[DFT-r2SCAN] Ni6GaSe2 [I4mm]: magnetisation = 0.027 T, spin polarisation at Fermi level = -13 %
[DFT-r2SCAN] cubic ZnCo₄Ti [#216]: magnetisation = 0.88 T, spin polarisation at Fermi level = -55 %
[r2SCAN+rVV10] tetragonal MnRb₄S₄ [#137]: magnetisation = 0.12 T, spin polarisation at Fermi level = 100 %
[DFT-r2SCAN] triclinic VNpLiO₆ [#2]: magnetisation = 0.090 T
[r2SCAN+rVV10] orthorhombic Ba₆SbS₄ [#63]: magnetisation = 0.028 T, spin polarisation at Fermi level = 41 %
[DFT-r2SCAN] tetragonal AlGaCo₂Fe₂Mn₂ [#115]: magnetisation = 0.71 T, spin polarisation at Fermi level = 80 %
[DFT-r2SCAN] rhombohedral RuAgSr₂O₆ [#146]: magnetisation = 0.088 T
[r2SCAN+U] CeZr2F11 [Ibam]: magnetisation = 0.054 T
[DFT-r2SCAN] trigonal TcAgRbF₆ [#163]: magnetisation = 0.25 T
[DFT-r2SCAN] Co2PS3 [P21]: magnetisation = 0.14 T, spin polarisation at Fermi level = 100 %
[DFT-r2SCAN] tetragonal Ni₁₄FeTi [#123]: magnetisation = 0.76 T, spin polarisation at Fermi level = -73 %
[DFT-r2SCAN] rhombohedral Np₃ULi₃S₈ [#166]: magnetisation = 0.47 T